RPBE on r²SCAN geometries gives vacancy-mediated migration of Na in AuAl₂ (space group Fm-3m) (Al-site species + V_Al pair, chemical-potential range cut off by elemental precipitation or spontaneous vacancies, stability against other compounds not imposed) (remark: the same calculation in r2SCAN missed its lab check; diffusion in real samples may be far faster) an Au-rich activation energy for diffusion via equilibrium vacancies of 1.48 eV and an Al-rich activation energy for diffusion via equilibrium vacancies of 2.11 eV.
DFT-r2SCAN gives vacancy-mediated migration of Os in RuSi (space group Pm-3m) (initial Os substitution on the Si sublattice with an Si vacancy, most stable pair places Os on a Ru site, chemical-potential bounds set by the pure elements or zero vacancy formation energy, no other compounds considered) (remark: this method missed its lab check; may not be converged with the cell's size; diffusion in real samples may be far faster) a Ru-rich activation energy for diffusion via equilibrium vacancies of 1.58 eV and a Si-rich activation energy for diffusion via equilibrium vacancies of 1.85 eV.
optB86b-vdW on r²SCAN geometries predicts that vacancy-mediated migration of Au in IrSi (space group Pnma) (Si sublattice, paired with V_Si, lattice parameters b < a < c, rich limits at the elemental references or the onset of spontaneous vacancy formation, other compounds not considered) (remark: the same calculation in r2SCAN missed its lab check; diffusion in real samples may be far faster) has an Ir-rich activation energy for diffusion via equilibrium vacancies of 2.67 eV and a Si-rich activation energy for diffusion via equilibrium vacancies of 3.96 eV.
RPBE on r²SCAN geometries predicts that vacancy-mediated migration of Li in RhAl (space group Pm-3m) (Al-site species + V_Al pair, chemical-potential range cut off by elemental precipitation or spontaneous vacancies, stability against other compounds not imposed) (remark: the same calculation in r2SCAN missed its lab check; may not be converged with the cell's size; diffusion in real samples may be far faster) has a Rh-rich activation energy for diffusion via equilibrium vacancies of 2.20 eV and an Al-rich activation energy for diffusion via equilibrium vacancies of 3.79 eV.